Calculated properties

With r²SCAN+U, we obtain for Mn₂CrTi₃(PO₄)₆ (space group R3) an other spins edge below the valence band top of 2.00 eV and an other spins edge above the conduction band bottom of 0.18 eV.